Simulation summary

According to r2SCAN with HSE06 band edges, a vanadium-for-Y substitution in cubic SrY$_{2}$O$_{4}$ [Fd$\bar{3}$m] (at the chemical potential limit most favorable to the defect) has a formation energy for E$_{F}$ in the middle of the band gap of 0.81 eV. According to r2SCAN with spin–orbit coupling, HfMn6Ge6 [P6/mmm] has a magnetic anisotropy constant K of -0.28 MJ/m³ and a MAE of -0.053 meV per magnetic atom.